Compound, Space group, Case, Functional, γ_surf [J/m2]
Lu2PtB3C3Bi, R3, (01-18) surface, r2SCAN, 1.53